TPSSh gives S [Cmcm] (at 8 GPa) a theoretical minimum direct band gap of 1.369 eV. r2SCAN gives VCr₇ [Pm3̄] a formation energy from the elements of 0.32 eV/atom. GFN1-xTB (tight binding) predicts that GeBi₂Se₄ [R3̄m] has a compression modulus of 56 GPa. PBEsol predicts that RhCu5 [P4/mmm] has a bulk resistivity × MFP, c direction of 14.23 10⁻¹⁶ Ω m². BLYP predicts that Sc3CoIn2 [P4/mmm] (remark: doubtful: the run may have ended in a false, metastable or unconverged electronic or spin state) has a magnetic moment of 0.11 μ_B/atom. PBEsol predicts that MgCdSe₂ [P2₁/m] has a formation energy from the elements of -0.80 eV/atom. MACE-MPA-0 (machine-learned potential) gives Nb2Fe [P-3m1] a compression modulus of 197 GPa. r2SCAN predicts that TlCoF₆ [R3̄] has a formation energy from the elements of -2.03 eV/atom. PBEsol predicts that AgAlS2 [C2] (on the lattice of AuAlS2) has an average distance from each atom to its closest neighbor of 2.303 angstrom and an average Ag-site bond length (2 nearest neighbors) of 2.460 angstrom. BEEF-vdW predicts that Mg₂Ta₂IBr₇ [Cm] (on the lattice of Mg2V2IBr7) has an electronic density of states near the Fermi level (within about 0.4 eV) of 0.470 states/eV per atom. r2SCAN predicts that Mg₂La₂CuAgP₄ [Cm] has a cell volume per atom of 21.4 Å³/atom. HSE06 gives Sc₂ZrIn [P4/mmm] (-2% biaxial strain in the (001) plane) an electronic density of states near the Fermi level (within about 0.2 eV) of 0.666 states/eV per atom, an average electron speed at the Fermi level of 3.776 10⁵ m/s and an average in-plane stress (tensile positive) of -1.510 GPa.